TiSiN2O (space group Cc) by PBE (remark: doubtful) -> reciprocal of the direction-averaged inverse hole effective mass 2.260 m0
Al2GaAs3 (space group P1) by r²SCAN -> reciprocal of the direction-averaged inverse hole effective mass 0.254 m0
TiBrCl3 (space group P1) by r2SCAN+D3(BJ) (remark: doubtful) -> reciprocal of the direction-averaged inverse hole effective mass 1.901 m0
PtS2 (space group P-3m1), isolated sheet, layer count 1 by PBE+D3(BJ) (remark: doubtful) -> reciprocal of the direction-averaged inverse hole effective mass 1.509 m0
K2AgSbCl6 (space group Fm-3m) by r²SCAN -> reciprocal of the direction-averaged inverse hole effective mass 0.386 m0, maximum phonon frequency at Γ (simulation cell) 285.0 cm-1
WMoO6 (space group Pmn21) by rev-vdW-DF2 -> reciprocal of the direction-averaged inverse hole effective mass 1.875 m0
3R-GaSe, isolated sheet, 2-layer-thick film by r2SCAN+D4 -> reciprocal of the direction-averaged inverse hole effective mass 2.496 m0
Al5GaN4P2 (space group P31m) by LDA -> reciprocal of the direction-averaged inverse hole effective mass 0.585 m0
MgZnCd2O4 (space group Amm2) by r²SCAN -> reciprocal of the direction-averaged inverse hole effective mass 0.552 m0, alloy formation enthalpy from the Amm2 parent compounds MgZn3O4 and MgCd3O4 -0.384 meV atom⁻¹
SrBiSbO6 (space group P312) by PBEsol+D3(BJ) (remark: doubtful) -> reciprocal of the direction-averaged inverse hole effective mass 3.425 m0
YInScAlN4 (space group P2/m) by PBE (remark: doubtful) -> reciprocal of the direction-averaged inverse hole effective mass 0.694 m0
Ga2SeS (space group P63mc), isolated sheet, 3-layer-thick film by GLLB-SC -> reciprocal of the direction-averaged inverse hole effective mass 4.835 m0
InGa2Al3P6 (space group Cm) by mBJ -> reciprocal of the direction-averaged inverse hole effective mass 0.339 m0
Na5Ag3Se4 (space group P-43m) by PBEsol -> reciprocal of the direction-averaged inverse hole effective mass 0.260 m0, VRH shear modulus G 18.15 GPa, Young's modulus (Voigt–Reuss–Hill average) 47.60 GPa, maximum phonon frequency at Γ (simulation cell) 236.1 cm-1, alloy formation enthalpy from the Fm-3m parent compounds Na2Se and Ag2Se -8.857 meV atom⁻¹, νH 0.311
LaYGa2O6 (space group I-42m) by PBEsol -> reciprocal of the direction-averaged inverse hole effective mass 0.848 m0, maximum phonon frequency at Γ (simulation cell) 727.8 cm-1
Tl4SeS3 (space group Fmm2) by optB86b-vdW -> reciprocal of the direction-averaged inverse hole effective mass 0.542 m0
Sn2S3Se (space group Cm) by r2SCAN+rVV10 -> reciprocal of the direction-averaged inverse hole effective mass 0.593 m0
r-BN (space group R3m), sheet, 2 layers by MS2 -> reciprocal of the direction-averaged inverse hole effective mass 1.429 m0
WMoSe3Te (space group Pmn21), isolated sheet, layer count 1 by rev-vdW-DF2 -> reciprocal of the direction-averaged inverse hole effective mass 0.603 m0
Sc4InGa2AlN8 (space group Cm) by PBEsol (remark: doubtful) -> reciprocal of the direction-averaged inverse hole effective mass 0.632 m0
InScN2 (space group Pmmn) by LDA -> reciprocal of the direction-averaged inverse hole effective mass 0.563 m0, VRH shear modulus G 120.7 GPa, Young's modulus (Voigt–Reuss–Hill average) 303.6 GPa, maximum phonon frequency at Γ (simulation cell) 581.7 cm-1, νH 0.257, polycrystalline longitudinal elastic wave velocity vl 7.413 km s⁻¹
Bi2SSeTe, sheet by PBE (remark: doubtful) -> reciprocal of the direction-averaged inverse hole effective mass 0.450 m0
As2Te3 (space group C2/m), sheet, 1 layer by r2SCAN+D3(BJ) -> reciprocal of the direction-averaged inverse hole effective mass 0.309 m0
Cs2AgVO4 (space group Cmc21) by r2SCAN+rVV10 -> reciprocal of the direction-averaged inverse hole effective mass 4.361 m0
Zr2SnGeO8 (space group Immm) by PBE -> reciprocal of the direction-averaged inverse hole effective mass 1.663 m0
Li4SrCaNb4O14 (space group Amm2) by PBEsol (remark: doubtful) -> reciprocal of the direction-averaged inverse hole effective mass 4.180 m0
Cs2PbSnIBr5 (space group Pmmm) by revPBE+D3(BJ) -> reciprocal of the direction-averaged inverse hole effective mass 0.093 m0
CrPS4 (space group C2/m), isolated sheet, layer count 1 by rev-vdW-DF2 -> reciprocal of the direction-averaged inverse hole effective mass 1.085 m0, maximum site-projected spin moment 2.779 μ_B
Sn4Ge4Te9S3 (space group P1) by optB88-vdW -> reciprocal of the direction-averaged inverse hole effective mass 0.705 m0
K4Ag2SbBi (space group Amm2) by r2SCAN+rVV10 -> reciprocal of the direction-averaged inverse hole effective mass 1.341 m0
Al6Sb2PAs3 (space group Cm) by PBEsol -> reciprocal of the direction-averaged inverse hole effective mass 0.233 m0
BiSbSTe2 (space group R3m) by PBE+D3(BJ) -> reciprocal of the direction-averaged inverse hole effective mass 0.165 m0, VRH shear modulus G 24.04 GPa, Young's modulus (Voigt–Reuss–Hill average) 60.16 GPa, C11 81.17 GPa, C12 25.84 GPa